Na2Si2O5 (amorphous), reaction Si-O + H2O → Si-OH + H-O of one molecule with one Si-O bond, at one 1.58 Å bond picked as typical, with the attacked Si bonded to 4 O, and the leaving O to 1 Si and 3 Na at angles of 92°, 108° and 132° to the bond
functional: r²SCAN+rVV10
remark: this method missed its lab check on reaction energies; a learned potential made the glass; other bonds change too; the search is unsure in glasses with a metal; the attacked bond doesn't fully break
change in Gibbs free energy on reaction at 1 bar per gaseous species and 25 °C: 0.57 eV
change in Gibbs free energy on reaction at 1 bar per gaseous species and 400 °C: 1.20 eV
change in Gibbs free energy on reaction at 1 bar per gaseous species and 900 °C: 2.01 eV

two-atom system of uncharged Ca and Cu in free space, lowest electronic state found, spin-unrestricted
functional: scalar-relativistic r²SCAN
2M_S at R = 1.1 Å: 1
2M_S at R = 1.2 Å: 1
2M_S at R = 1.3 Å: 1
2M_S at R = 1.4 Å: 1
2M_S at R = 1.5 Å: 1
2M_S at R = 1.6 Å: 1

InP (indium monophosphide) (F-43m), under a constant hydrostatic pressure of 8 GPa, in tension along [111], other stresses relaxed, stress and strain counted from the hydrostatic state
functional: r2SCAN
length of the most stretched In–P bond at 0% tensile strain: 2.478 Å
length of the most stretched In–P bond at 1% tensile strain: 2.485 Å
length of the most stretched In–P bond at 2.5% tensile strain: 2.497 Å
length of the most stretched In–P bond at 5% tensile strain: 2.521 Å
length of the most stretched In–P bond at 7.5% tensile strain: 2.550 Å
length of the most stretched In–P bond at 10% tensile strain: 2.585 Å

clean RuAl(110) slab, Cl atom (bonded to Ta) of intact adsorbed TaCl5, coverage 1.00 per nm²
functional: r²SCAN ΔSCF on r²SCAN+rVV10 geometries
remark: not checked against measurements; at best metastable, as a reacted form is lower
initial-state part of the Cl 2p3/2 shift (relative to Cl bonded to Ta in gaseous TaCl5, 2.27 Å from its heavy neighbour, after adding the adsorbate-free surface's work function): -1.86 eV

alpha-aluminum(III) oxide, germanium substituting for aluminum paired with hydrogen in an interstitial position, in its lowest form at each charge
functional: r2SCAN
remark: not checked against measurements
lowest principal value of the defect elastic dipole, q = -2, Fermi energy at the valence-band maximum (expansion positive): 14.6 eV
second-largest principal value of the elastic dipole tensor P_ij at q = -2 with the Fermi level at the valence band edge (positive sign for expansion): 38.0 eV
largest principal elastic dipole component, q = -2, Fermi level referenced to and set at the VBM (positive sign for lattice dilation): 38.0 eV

Rh(CH2CHCH2)(CO)2* → Rh(CH2CHCH2)(CO)* + CO* on Rh(211)
functional: r²SCAN+rVV10//rev-vdW-DF2
remark: this method puts whole depositions too far uphill; the slab's lower magnetic state isn't used
reaction energy with each species adsorbed separately: -0.43 eV

4H-SiC (P63mc), interstitial Mo
functional: HSE06
remark: a lower state may be missing; this method missed its lab check on levels
full width at half maximum of the emission band at room temperature for hole capture at charge 0: 0.45 eV

wurtzite-type Al0.67Sc0.33N doped with calcium on 2.08% of the cation sites and oxygen on 2.08% of the anion sites, stress-free, one quasi-random Al31Sc16CaN47O cell, single domain
functional: HSE06
remark: the same calculation in r2SCAN+rVV10 missed its lab check
piezoelectric tensor component d33: 27.0 pm/V
piezoelectric tensor component d31: -9.6 pm/V
piezoelectric tensor component d15: -2.4 pm/V
piezoelectric strain coefficient d33,f of a laterally clamped film, along c: 13.88 pm/V

aqueous half-reaction [Cu(C2H4NO2)(H2O)4]⁺ + e⁻ ⇌ [Cu(C2H4NO2)(H2O)] + 3 H2O, ligand, in any protonation state: glycinate
functional: ωB97M-V/SMD//B3LYP-D4 with 12 explicit outer waters
remark: the method's mean absolute error on like measurements is 0.19 V
standard electrode potential vs SHE: -0.09 V

Hf2Si2O5N2 (amorphous), reaction Si-O + HF → Si-F + H-O of one molecule with one Si-O bond, at one 1.64 Å bond picked for a low transition state and for a low product, with the attacked Si bonded to 3 O and 1 N, and the leaving O to 1 Si and 2 Hf at angles of 90° and 138° to the bond
functional: rev-vdW-DF2 on r²SCAN+rVV10 geometries
remark: barely checked against measurements; a learned potential made the glass; other bonds change too; probably about 0.2 eV too low, to judge by coupled cluster on molecules; the search is unsure in glasses with a metal; the attacked bond doesn't fully break
saddle-point energy (isolated molecule + pristine glass taken as zero): -0.38 eV
ΔE‡ relative to the molecule's lowest minimum beside the bond: 0.12 eV

clean bixbyite In2O3(111), top In atom (originally bonded to 5 O) carrying 3 Cl and 2 THF (the surface has 3 H on its O atoms), 1.78 nm² cell
functional: r²SCAN+rVV10
remark: a state may be metastable
Bader charge of the In atom: 1.86 e
sum of the Bader charges of the ligands: -1.85 e
Δz of the In atom (positive outward): 2.94 Å
shortest In–surface bond length: 2.02 Å
residual coordination number of the In atom to the surface: 1

gas-phase dissociation SbH2Me → SbH2 + CH3
functional: B2GP-PLYP-D3(BJ)//ωB97X-D3(BJ)
remark: not checked against measurements
BDE at 0 K: 2.32 eV

amorphous In-Ga-Zn oxide (In:Ga:Zn = 1:1:4), O atom (bonded to 1 In, 1 Ga and 2 Zn; 3.22 Å from the defect) at interstitial H (charge -1; as H on metal; nearest metals Zn at 1.7 Å, In at 1.8 Å, Zn at 2.6 Å, Ga at 3.2 Å and Zn at 3.2 Å)
functional: r2SCAN
remark: such values missed their lab check; a learned potential made the glass; usually not the lowest form at this charge
C_Q(¹⁷O): -2.96 MHz
EFG asymmetry parameter η: 0.29

the product complex of the gas-phase reaction Si(CH3)3(OCH3) + Si(OH)2(OSiH3)2 → Si(CH3)3(OSi(OH)(OSiH3)2) + CH3OH, singlet; second reactant: a molecular model of a geminal silanol; surface modeled: silica
functional: PBE0-D3(BJ)//ωB97X-D3(BJ)
remark: not checked against measurements
H − H(separated reactants) at 298 K: -60.8 kJ/mol

Ge2Si≡Si• center near the interface of HfO2/SiO2 with Si0.75Ge0.25(001) coherently strained to Si, 0.6 Å into the Si0.75Ge0.25 from interface 4, the lower (001) face of Si0.75Ge0.25 against SiO2, total charge 0, reaction: Si-H + H′2 → Si-H′ + HH′
functional: r2SCAN
remark: one path at one site in one model; the same calculation in HSE06 missed its lab check
barrier for the forward reaction: 2.74 eV
backward barrier: 2.74 eV
energy of reaction (final minus initial state): 0.00 eV

reaction [RuF4(H2O)2]⁻(aq) ⇌ [RuF4(OH)(H2O)]²⁻(aq) + H⁺(aq)
functional: LC-ωPBE-D3(BJ)/SMD//B3LYP-D4 with no outer waters and a literature proton hydration energy
remark: the same calculation in ωB97M-V/SMD missed its lab check; the method's mean absolute error on like measurements is 4.1 log units
−log K_a at 25 °C: 12.7

adsorbed SiCl4 on a fluorinated monoclinic ZrO2 (-111) surface carrying 18.0 F atoms per nm², coverage 0.75 per nm², intact
functional: r²SCAN+rVV10
remark: not checked against measurements; the surface is metastable, as it has a lower form
E_ad (negative values indicate attraction to the surface): -0.46 eV

In-Ga-O in the amorphous phase (In:Ga at. ratio 3:1), O atom (bonded to 3 In at 2.05 to 2.08 Å), defect-free, quenched sample 3
functional: LAK on r²SCAN geometries
remark: such values missed their lab check; a learned potential made the glass
C_Q(¹⁷O): 4.70 MHz

unsupported 2-cation-layer Hf0.5Zr0.5O2 (001) slab cleaved from the tetragonal P42/nmc phase, indexed on a 3.6 × 3.6 × 5.2 Å cell, Hf and Zr in alternate planes, with 2 H2O taken up on each face per 26 Å² cell
functional: HSE06 on r²SCAN+rVV10 geometries
remark: not checked against measurements; the film left that phase as it relaxed, and what it became depends on the search; sensitive to the arrangement of H
magnitude of the vacuum potential step across the slab: 0.01 eV

amorphous Ga-Zn oxide (Ga:Zn = 2:1), O atom (bonded to 2 Ga and 1 Zn; 2.46 Å from the defect) at an O vacancy (charge +2; the missing O was bonded to 3 Ga; nearest metals Ga at 2.4 Å, Ga at 2.5 Å, Ga at 2.6 Å, Ga at 2.8 Å and Zn at 3.0 Å)
functional: r2SCAN
remark: not checked against measurements; a learned potential made the glass; includes a lasting rearrangement of the glass; without the cell's charged background, about 0.2 eV higher per unit of positive charge; with the core hole its sign may differ
initial-state O 1s core-level binding energy shift relative to the O average in the defect-free film: -0.62 eV
initial-state O 1s core-level binding energy shift relative to the same atom in the defect-free structure: 0.33 eV

O DB (two Hf backbonds) + H near the a-HfO2/ML-WSe2 interface, 1.4 Å into the amorphous HfO2 from interface 2
functional: r²SCAN+rVV10
remark: one site in one model; this method missed its lab check
d(O-H), q = 0: 0.967 Å
harmonic O–H stretching wavenumber in charge state 0: 3710 cm-1
fundamental O-H stretch frequency (anharmonic), charge state 0: 3514 cm-1
harmonic O-D stretching-mode wavenumber in the 0 charge state: 2701 cm-1
O-D local vibrational mode (LVM) frequency with anharmonic correction, charge state 0: 2597 cm-1

3-atom Ta cluster on bare θ-TaN(0001), ending in Ta, lowest form found, unreacted with the surface
functional: r²SCAN+rVV10
remark: this method missed its lab check; the program warned about an electronic state; the slab's magnetism may be an artefact
energy released per atom when isolated adatoms aggregate into the cluster (positive if exothermic): 0.44 eV
E_(N−1) + E_1 − E_N (adsorbed clusters and isolated adatom): 0.65 eV
energy per atom above the bulk-metal reference: 0.82 eV
binding energy per atom relative to free atoms (positive = bound): 7.48 eV

a single W adatom on Cu(100)
functional: transition-state theory on PBEsol with r²SCAN+rVV10's prefactor
remark: the same calculation in r2SCAN+rVV10 missed its lab check on barriers; functionals disagree on its spin
single-path hopping rate in the most favourable direction at 25 °C: 0.011 s⁻¹
single-path hopping rate in the most favourable direction at 100 °C: 8.7 s⁻¹
single-path hopping rate in the most favourable direction at 250 °C: 17000 s⁻¹
single-path hopping rate in the most favourable direction at 400 °C: 1.1e+06 s⁻¹

TiSi2 (Fddd), He migration by the interstitial mechanism, at the highest saddle for diffusion in three dimensions, He next to 4 Si and 2 Ti, host Si displaced off the lattice sites
functional: r2SCAN
energy ħω of the lower of the two He modes transverse to the diffusion path (frozen lattice): 53 meV
higher vibrational energy ħω of He perpendicular to the migration path (host atoms fixed): 88 meV